Simulation summary

With r2SCAN ΔSCF on r2SCAN+rVV10 geometries, we obtain for a surface Mo atom (bonded to 10 Mo, and to 2 Cl and W of the adsorbate; 0.3 Å above the adsorbate-free surface's top heavy atom; one of 2 alike) beside reacted WCl5 (split into ClW (on Mo) and 4 × Cl (on Mo)) on bare Mo(110) (coverage 0.89 per nm²) (remark: its lab check passed, but had no case like this; other products may be lower) a Mo 3d5/2 binding energy (referenced to the Fermi level, calibrated to one measured line) of 227.90 eV, a Mo 3d5/2 binding energy shift relative to the substrate peak of 0.00 eV, an initial-state term of ΔE_B(Mo 3d5/2) relative to the substrate line of 0.19 eV and a final-state relaxation term in BE(Mo 3d5/2) − BE(substrate Mo 3d5/2) of -0.19 eV. With r2SCAN ΔSCF on r2SCAN+rVV10 geometries, we obtain for a Mo atom (in ClMoO2; bonded to 2 O and Cl, and to Al of the surface) of the adsorbed product of the step MoO2Cl2 → MoO2Cl* + Cl* on bare Al(111) (coverage 0.91 per nm²) (remark: its lab check passed, but had no case like this; not fully relaxed in its magnetic state; its calibration, in a metal, may not carry over; the product may have lower forms; less sure for a transition metal in a compound) a Mo 3d5/2 binding energy (referenced to the Fermi level, calibrated to one measured line) of 228.84 eV.